DFT results

CCSD(T)//PBE0-D3(BJ) gives the gas-phase reaction ReBr(CO)5 → ReBr(CO)4 + CO (remark: not checked against measurements) a bond dissociation energy at 298 K (as an enthalpy) of 124.5 kJ mol⁻¹. r²SCAN gives Ge on N's site in wurtzite AlN (P63mc) (charge -1, atom: Al with 3 N at 1.89 to 1.90 Å and 1 Ge at 2.20 Å, 2.2 Å from the defect) a ground-state partial charge on aluminum from Bader analysis of 2.33 e and an Al Bader charge variation ΔQ with respect to the perfect lattice of -0.08 e. optB88-vdW//rev-vdW-DF2 predicts that the transfer of the acetylacetonate ligand from adsorbed Al(N(CH3)2)2(acac) to the Al/Co-terminated CoAl(110) surface to leave adsorbed Al(N(CH3)2)2 (acac: acetylacetonate) (remark: this method puts whole depositions too far uphill) has a reaction energy E_rxn, non-interacting separate adsorbates of 0.51 eV. rev-vdW-DF2 predicts that an ordered monolayer of the alcohol C10H5F17O (R-OH → RO* + H*, R = 1H,1H,2H,2H-perfluorodecyl, H* on a surface anion) on clean monoclinic HfO2(-111) (3.44 molecules per nm², 3 per cell) (remark: this kind of calculation missed its lab check; such tilts were far too large; protons moved, so the layer isn't quite the equation's product) has an average cant angle of the tails, measured from the surface normal of 33 deg. r²SCAN predicts that F-43m InAs containing 6.6×10²⁰ cm⁻³ of Te_As defects (3.7% of As sites) (periodic array of neutral dopants, at the undoped r2SCAN+rVV10 lattice, no spin-orbit coupling) (remark: not checked against measurements; the sampled k-points may miss some valleys) has a Fermi level position with respect to the conduction band edge (EF − Ec) of 1.320 eV. r2SCAN on r2SCAN+rVV10 geometries gives reacted SiH3(NMe2) (split into C2H8NSi (on Co and Si) and H (on Co and Si)) on bare CoSi2(111), ending in a Si-Co-Si trilayer (coverage 0.91 per nm²) (remark: other products may be lower) a Φ (with adsorbate) of 4.26 eV. HSE06 gives the point defect N_{O} in ZnInGaO4 (IGZO) (R3m) (ordered model, (3 Ga + 1 Zn)-coordinated O site, charge -1) (remark: its small supercell probably lowers the symmetry) a d_N–Ga (3 nearest Ga) of 1.87 angstrom, a N–Ga stretching force constant for the 3 nearest Ga neighbors of 12.6 eV/Å², a shortest N–Zn interatomic distance of 2.29 angstrom and a radial force constant of the shortest N–Zn pair of -0.2 eV/Å². r²SCAN gives an O atom (bonded to 4 In at 2.08 to 2.54 Å) in amorphous InGaO_x (In/Ga = 3/1) (defect-free, quenched sample 4) (remark: such values missed their lab check; a learned potential made the glass) a ¹⁷O C_Q of -2.03 MHz and a ηQ of 0.77. r2SCAN+rVV10//rev-vdW-DF2 predicts that the reaction Ru(tmm)(CO)3(g) + 3 [AlH(CH3)2]2(g) → RuAl6(s) + CH3C(CH2)CH3(g) + 3 CO(g) + 2 H2(g) + 12 CH3(g) (tmm: trimethylenemethane) (remark: this method missed its lab check, putting depositions too far uphill) has a ΔE_rxn (electronic) of 20.63 eV, a Gibbs free energy change at 200 °C for gaseous reactants and products each at 1 bar of 10.23 eV, a Gibbs free energy change at 300 °C for gaseous reactants and products each at 1 bar of 8.32 eV and a Gibbs free energy change at 400 °C for gaseous reactants and products each at 1 bar of 6.43 eV. r²SCAN gives a Ga atom (bonded to 4 O at 1.81 to 1.92 Å) in amorphous mixed oxide of indium, gallium and zinc in the atomic proportions 5:1:3 (defect-free, quenched sample 3) (remark: such values missed their lab check; a learned potential made the glass) a nuclear quadrupole coupling constant C_Q of ⁷¹Ga of 17.3 MHz and a ηQ of 0.40. rev-vdW-DF2 predicts that the reaction CH2NH2* → CH2* + NH2* on Ru(0001) (remark: this method missed its lab check) has an activation energy (Ea) relative to the adsorbed reactant state of 1.14 eV. r2SCAN + T-matrix predicts that the point defect Si_{i} in zinc-blende boron monophosphide (charge +2) (remark: not checked against measurements) has a phonon frequency at the scattering resonance of 5.8 THz. r2SCAN+rVV10 predicts that the reaction Hf(MeCp)2Me(OMe) → Hf(MeCp)2(OMe)* + Me* (opening one of the surface's Si-O bonds; Hf(MeCp)2Me(OMe) = methoxo(methyl)bis(methylcyclopentadienyl)hafnium) on Si-CH3-terminated amorphous SiO2 (4.1 groups per nm²) (1.45 nm² cell) (remark: this method missed its lab check on barriers; a lower path may exist; may include the release of crowding strain; one patch of a glass that a learned potential made; the slab may have a lower form) has a reaction barrier from the adsorbed state of 2.02 eV and a ΔETS (vs. separated reactants) of 1.29 eV. RPBE//r2SCAN+rVV10 predicts that the etch step PF3(g) → F (on 2 Mg) + PF2 (on 2 Mg and 1 O) (PF3 breaking its P-F bond) on uncovered MgO (100) crystal face (1.41 nm² cell) (remark: not checked against measurements; the path starts from an adduct; the product is barely a minimum; the saddle covers only a later part of the step; the saddle covers only part of the step; the saddle may be that of another motion) has a backward activation energy Ea,b of 0.01 eV. PBE0-D3(BJ)//ωB97X-D3(BJ) predicts that the product complex of the gas-phase ligand exchange Ir(MeCp)(cod) + Al(CH3)3 → Ir(CH3)(cod) + Al(MeCp)(CH3)2 (singlet; cod: 1,5-cyclooctadiene) (remark: not checked against measurements) has a H − H(separated reactants) at 298 K of 3.5 kJ mol⁻¹. r²SCAN predicts that Ti on In's site in wurtzite InN (P63mc) has a net atomic charge of Ti from Bader analysis, defect charge state +1 of 2.06 e. HSE06 predicts that the Ge_{Ga}–F_{i} complex in wurtzite gallium mononitride (in its lowest form at each charge) (remark: not checked against measurements) has a lowest principal elastic dipole moment at charge 0 (positive sign: defect expands the lattice) of 7.8 eV, a middle principal value of the elastic dipole tensor Pij at q = 0 (positive = expands the crystal) of 8.0 eV and a largest principal value of the elastic dipole tensor in charge state 0 (positive for lattice expansion) of 8.5 eV. ωB97X-D3(BJ) predicts that gaseous HfCl2(NEtMe)⁺ (singlet, rearranged, cation of: dichloro(ethylmethylamido)hafnium) has a shortest Hf–Cl distance of 2.297 angstrom and a Hf–N distance of 1.935 angstrom. r2SCAN on r2SCAN+rVV10 geometries gives Li-site Er at the (11-20) 180° domain boundary in R3c LiNbO3 (the Y wall, charge +2, defect at (0.25, 0.25, 0.25) of the non-polar parent's rhombohedral cell, one defect per 82 Å² of wall) (remark: not checked against measurements; uncorrected for its images' field, which can attract the wall) a defect binding energy at the domain wall, where positive values favour binding of 0.030 eV and an absolute difference in defect energy between the two domains of 0.001 eV. optB88-vdW//rev-vdW-DF2 predicts that TiBr_ads + H_ads -> Ti_ads + HBr_ads on Al3Ti(110) (Al-terminated) (remark: this method puts whole depositions too far uphill; the program warned about an electronic state) has a reaction energy E_rxn, non-interacting separate adsorbates of 2.30 eV. ωB97M-V//ωB97X-D3(BJ) gives the gas-phase dissociative electron attachment e⁻ + SiH2(iBu) → SiH2⁻ + iBu (remark: not checked against measurements) a 0 K thermochemical limit for the reaction of 1.55 eV. ωB97M-V//ωB97X-D3(BJ) predicts that the gas-phase dissociation SiHClBrI⁺ → SiClBrI + H⁺ (remark: not checked against measurements) has a ΔE_diss(0 K) of 7.47 eV. RPBE//r2SCAN+rVV10 predicts that the reaction Al* + 3 F* + 3 SiI4(g) → Al vacancy + AlI3(g) + 3 SiFI3(g) at a top Al atom (originally bonded to 4 F and 2 O) on AlOF in amorphous form (in a rebuilt form of the surface, 1.39 nm² cell) (remark: r2SCAN+rVV10 missed its lab check on which materials etch; one site of one small amorphous model) has an energy of the overall reaction per atom removed of 2.42 eV. transition-state theory with Eckart tunneling on PBE0-D3(BJ)//ωB97X-D3(BJ) predicts that vapor-phase SiH2 insertion into a bond of AlF3 producing Al(SiH2F)F2 (remark: the same calculation in ωB97M-V missed its lab check on rates; in ωB97M-V at 300 °C it's limited by collisions, so only an upper bound; overstated, as the saddle lies below the reactants; may be far slower at low pressure) has a log₁₀[k∞(100 °C)/(cm³ molec⁻¹ s⁻¹)] of -9.3, a log₁₀[k∞(200 °C)/(cm³ molec⁻¹ s⁻¹)] of -9.3, a log₁₀[k∞(300 °C)/(cm³ molec⁻¹ s⁻¹)] of -9.2 and a log₁₀[k∞(400 °C)/(cm³ molec⁻¹ s⁻¹)] of -9.2. r2SCAN+rVV10 gives tricarbonyl(trimethylenemethane)ruthenium adsorbed on clean (100)-oriented TiN surface (1.16 nm² cell) a shortest distance from the molecule's C to the surface's Ti of 2.13 angstrom, a shortest distance from the molecule's O to the surface's Ti of 2.13 angstrom, a maximum adsorption-induced C–O bond stretching in the molecule of 8 % and a Bader charge of the adsorbate of -1.15 e. rev-vdW-DF2 predicts that the Ni/Si-terminated NiSi(111) slab with In substituted for one of its top-layer Si atoms (axes b < a < c) has a vertical position of In above the clean surface's outermost atoms of 0.61 angstrom, an In displacement from the ideal lattice site of 0.67 angstrom, a minimum In–Ni interatomic distance of 2.68 angstrom, a minimum In–Si interatomic distance of 2.93 angstrom, a Bader charge of the indium atom of 0.38 e and a maximum host-atom displacement of 0.10 angstrom. HSE06 on r2SCAN geometries (VASP) predicts that As solute atom at an Ge lattice site, coherent TB on (111), in Ge (germanium) (Fd-3m) (charge +1) (remark: not checked against measurements) has a segregation energy at the site closest to the fault plane (negative = bound) of -0.026 eV. PBEsol predicts that a (110)-oriented surface of Mo (molybdenum) (Im-3m) (unreconstructed) (remark: not checked against measurements) has a surface energy of 3.13 J m⁻². In the lab, Mo (Im-3m) shows a mean surface energy of 1.96 J/m² (solid-vapor, at the melting point). rev-vdW-DF2 gives atomic Al adsorbed on Al-terminated θ-CuAl2(001) precovered with 8.2 N per nm² (1.46 nm² cell) (remark: the surface itself rearranges; the layer rearranges into a higher form than its reference, and a lower one may exist; an adsorbed atom has sunk below the surface; the search may have missed a lower arrangement of the layer; may include a further rebuilding of the surface) a nearest-neighbour distance from adsorbate Al to surface Al of 2.49 angstrom and a shortest Al–Cu bond length between adsorbate and surface of 2.64 angstrom. rev-vdW-DF2//r2SCAN+rVV10 gives the ligand transfer F* + GaCl3 → Cl* + GaFCl2, which hands Cl to a top Zn atom (originally bonded to 4 F and 1 O) on fluorinated ZnO(10-10) in the wurtzite structure, 11.9×10¹⁴ F/cm² (1.34 nm² cell) (remark: not checked against measurements; a surface atom is also pulled from its site; other bonds change too; the product has a lower form; the surface is metastable, as it has a lower form) an overall reaction energy, separated reactants to separated products of 1.08 eV and an E_des of the gaseous product of 2.08 eV. HSE06 predicts that the point defect As_{O} in beta-gallium sesquioxide (C2/m) (charge +2, spin 1/2, on the O site with 3 Ga at a mean 1.91 Å, about C1 symmetry, nucleus: O with 3 Ga at 1.86 to 1.96 Å, 2.66 Å from the atom with the most spin) (remark: this charge is never the stable one) has an isotropic hyperfine interaction with the oxygen-17 nucleus of -41.0 MHz, an anisotropic ¹⁷O hyperfine coupling constant b (A∥ = a + 2b) of -11.8 MHz, an electric quadrupole interaction constant eQV_zz/h of O-17 of 4.50 MHz, a quadrupolar asymmetry parameter ηQ of 0.72, a ∫(ρ↑ − ρ↓) dV over the atom's Voronoi cell of 0.076 electrons and an atomic s spin population ρs (PAW sphere) of 0.005 electrons. CCSD(T)//PBE0-D3(BJ) predicts that the gas-phase reaction Rh(hfac)(C2H4)2 → Rh(C2H4)2 + hfac (hfac: hexafluoroacetylacetonato) (remark: not checked against measurements) has a bond dissociation energy at 298 K (as an enthalpy) of 415.5 kJ mol⁻¹.